At the GGA-PBEsol level, MnZnC2O6 (R-3) shows a bulk modulus B of 121 GPa. At the GGA-PBE level, Cs$_2$NaAuCl$_6$ (cesium sodium gold chloride) (I4/mmm) shows a lattice parameter a of 7.383 angstrom, a lattice parameter c of 12.00 angstrom, a density of 3.546 g cm⁻³, an average nearest-neighbor distance of 2.685 angstrom, a minimum first-shell coordination distance d$_{min}$ of Cs of 3.711 angstrom and a largest Cs–ligand distance in the first coordination shell of 3.988 angstrom. According to GGA-PBEsol, VTi$_3$Si$_4$ (vanadium titanium silicide) (Pmmm) (biaxial ε$_∥$ = -0.5%, (001) plane) has an electronic density of states near the Fermi level (within about 0.2 eV) of 0.618 states/eV per atom, an E(ε) − E(0) of 0.400 meV/atom and an average in-plane stress (σ$_{xx}$ + σ$_{yy}$)/2 (tensile > 0) of -1.016 GPa. At the GGA-PBEsol level, Hf$_3$TiN$_4$ (hafnium titanium nitride) (Pm$\bar{3}$m) (biaxial ε$_∥$ = +3%, (001) plane) shows a V/N of 11.4 Å^3/atom. According to GGA-PBE, Pb$_5$SSe$_4$ (Immm) (+3.6% uniaxial deformation along [001]) (remark: doubtful: the gap is so narrow that the bands may be inverted) has an electron band mass of 0.14 m_0. At the GGA-PBEsol level, BaCdC$_2$O$_6$ (R$\bar{3}$m) (lattice parameters set to BaMgC$_2$O$_6$ values) shows a C$_{33}$ of 144.0 GPa, a C$_{44}$ of 13.69 GPa, a polycrystalline Poisson's ratio ν (Hill average) of 0.417, a v$_L$ (polycrystal) of 5.654 km/s, a transverse acoustic velocity v$_T$ in polycrystalline form of 2.138 km/s and a θ$_D$ from the mean sound velocity of 315.4 K. According to LDA, Na2CaSnO4 (C2/m) (+0.8% biaxial strain in the (010) plane) has a V/N of 12.4 Å^3/atom. At the PET-MAD-S 1.6 (machine-learned potential) level, OsSeTe (Pmn2$_1$) shows a min. optical phonon freq. at Γ (imag. as negative) of 106.4 1/cm.